Computed values

Within r2SCAN meta-GGA, monoclinic Sr2ZnSn3 [Cm, #8] is found to have an optical dielectric constant (real part, 633 nm) of 8.9 and an imaginary permittivity ε″ at 633 nm of 18.
Within r2SCAN meta-GGA, trigonal Zr3SnCN [P-3m1, #164] is found to have a modulus of rigidity of 105 GPa, an elastic modulus of 261 GPa, a lateral contraction ratio ν of 0.24, a density of 7.28 g/cm^3, a hydrostatic bulk modulus of 168 GPa and an elastic anisotropy index Aᵁ of 0.02.